LAK on r2SCAN geometries run on In-Ga-Zn oxide (amorphous, 1:3:2 metal atomic ratio), O atom (bonded to 2 In and 2 Ga; 2.46 Å from the defect) at an O vacancy holding one H (charge -1; as H on metal; the missing O was bonded to 1 In, 1 Ga and 2 Zn; nearest metals Zn at 1.4 Å, Ga at 1.6 Å, Zn at 2.3 Å, In at 2.4 Å and Ga at 3.4 Å) (remark: such values missed their lab check; a learned potential made the glass; it may ionize in a larger cell; metals trap two of the electrons, and in HSE06 such forms are almost never as stable as charge +1) finished: nuclear quadrupole coupling constant C_Q of ¹⁷O = 2.33 MHz
RPBE + transition-state theory with a kT/h prefactor run on regular Ge-O bond near the interface of GeO2 on Ge(001), 1.4 Å into the amorphous GeO2 from interface 1, total charge 0, reaction: Ge-O + HF → Ge-F + H-O (remark: one path at one site in one model; may include a change elsewhere in the stack; the bonds that change differ from those named; more than one step, with one saddle converged; the reactants have a lower arrangement; not checked against measurements) finished: order of magnitude, log10(k/s⁻¹), of the forward rate with zero-point vibrational energy correction at 125 °C = 5.8, order of magnitude, log10(k/s⁻¹), of the forward rate with zero-point vibrational energy correction at 400 °C = 8.9
RPBE//rev-vdW-DF2 run on the reaction CH3CC* + O* → CH2CC* + OH* on Cu(111) finished: activation barrier with respect to the separately adsorbed reactants = 0.64 eV
r²SCAN run on P substituting for Si at the Σ11 (113)[1-10] symmetric tilt grain boundary in fluorite CoSi2, 2.13 solute atoms per nm² finished: nearest-neighbour P–Co spacing (minimum) = 2.17 Å, nearest-neighbour P–Si spacing (minimum) = 2.18 Å, expansion normal to the boundary relative to the clean boundary = -0.02 Å
HISS run on interstitial O in non-crystalline In-Zn oxide of metal ratio In:Zn = 1:5, at a site where it rests at charge 0 as a peroxide ion, with O bonded to In at 2.19 Å, Zn at 2.32 Å, and O bonded to Zn at 1.99 Å, Zn at 2.02 Å, In at 2.34 Å (remark: a learned potential made the glass; not checked against measurements, and a related check on crystals missed; a single hole may be bound too weakly; one site in one model) finished: (-/2-) CTL below the CBM = 1.58 eV, (-/2-) CTL above the VBM = 1.34 eV
r2SCAN+rVV10 run on initially bare Au(100), after adsorbing 5.9 Br per nm², 1.34 nm² cell finished: number of broken back bonds per cell = 0.0
CCSD(T)//PBE0-D3(BJ) run on gas-phase reaction AsF → As + F finished: DH_298 (bond dissociation enthalpy) = 391.5 kJ mol⁻¹
B2GP-PLYP-D3(BJ)//ωB97X-D3(BJ) run on dipolar dissociation (DD) channel e⁻ + SbF2Cl → F⁻ + [SbFCl]⁺ + e⁻ (gas phase) (remark: not checked against measurements) finished: thermochemical onset at 0 K = 9.83 eV
PBEsol + dilute-defect thermodynamics run on AlCu3 [Pmmn], Cu-site vacancy, Cu 4e site, a < b (remark: not checked against measurements) finished: effective defect formation energy in the stoichiometric compound at low temperature = 1.07 eV
PBE0-D3(BJ)/SMD//B3LYP-D4 run on reaction of Sn(OH)3(OGa(OH)2(H2O)) with H2O2 in water to yield Sn(OH)3(OOH) and Ga(OH)3(H2O), 1 M undissociated species in pure water, implicit solvent only (remark: checked against only a few measurements) finished: Gibbs free energy change for the reaction at 25 °C = 21.0 kJ mol⁻¹
optB88-vdW on rev-vdW-DF2 geometries run on bare Ru(0001), ordered monolayer of the thiol C10H5F17S (R-SH → RS* + ½ H2, R = 1H,1H,2H,2H-perfluorodecyl), 2.65 molecules per nm², 1 per cell (remark: this kind of calculation missed its lab check; such changes were mostly too negative; noisy by about 0.05 eV) finished: coating-induced work function change = -0.99 eV
HISS run on beta-Si3N4 [P63/m], interstitial C, net spin 1 μB at charge -1 and 0 μB at charge -2, in a metastable form at charge -1 (remark: such values missed their lab check) finished: 0 K emission peak width (FWHM) for capture of a CBM electron by the -1 charge state = 0.46 eV, emission FWHM at 0 K for hole capture in charge state -2 = 0.65 eV
transition-state theory on HSE06-D3(BJ)//r2SCAN+rVV10 run on a-HfO2 (6.7 OH/nm²), reaction O-H* + Hf(NMe2)4 → O-Hf(NMe2)3* + HNMe2 (Hf(NMe2)4 = tetrakis(dimethylamido)hafnium) at a full inhibitor layer of butanethiol (bound by BuSH + OH* → C4H9S* + H2O; 3.3 per nm²), less one molecule per cell,, 1.19 nm² slab cell, gas phase at 10 Pa (remark: not checked against measurements; an unconfirmed saddle; one patch of a glass that a learned potential made; the separated products may be too high; with estimated vibrations) finished: common logarithm of the net per-site reaction rate in s⁻¹ at 150 °C, competition from other reactions ignored = 4.1, common logarithm of the net per-site reaction rate in s⁻¹ at 250 °C, competition from other reactions ignored = 3.9, common logarithm of the net per-site reaction rate in s⁻¹ at 350 °C, competition from other reactions ignored = 2.7
HSE06 run on hexagonal GaN, N-site vacancy, most favourable atomic arrangement for each defect charge (remark: not checked against measurements) finished: ΔEf (q = 0) at a hydrostatic volume change ΔV/V0 = -1.5% = -34 meV, ΔE_form (-2% biaxial strain, (001) plane, q = 0) = -207 meV, change in defect formation energy at -1% strain under uniaxial stress along [100] for charge state 0, most favorable orientation = -68 meV, change in defect formation energy at +1% strain under uniaxial stress along [100] for charge state 0, most favorable orientation = -14 meV
r2SCAN+rVV10 run on Pca2₁ ZrO2 with 6.25% Sc on cation sites, compensated by vacancies on 1.56% of O sites, film orientation (001), biaxial strain -1%, alloy model: one Zr30Sc2O63 SQS, domain state: single, tensor axes: 1 = long axis, 3 = P direction from the fluorite reference (remark: not checked against measurements) finished: d33,f along the film normal = -2.80 pm/V
r²SCAN run on amorphous In-Ga-Zn oxide (In:Ga:Zn = 2:1:1), In atom (bonded to 5 O; 3.55 Å from the defect) at interstitial H (charge -1; as a hydroxyl; nearest metals Ga at 2.5 Å, Ga at 2.6 Å, In at 2.8 Å, Ga at 3.1 Å and Ga at 3.1 Å) (remark: such values missed their lab check, which had only other elements; a learned potential made the glass; it may ionize in a larger cell; metals trap two of the electrons, and in HSE06 such forms are almost never as stable as charge +1; includes a lasting rearrangement of the glass; the sign means little, as η is near 1) finished: C_Q(¹¹⁵In) = -309 MHz, η (EFG) = 0.90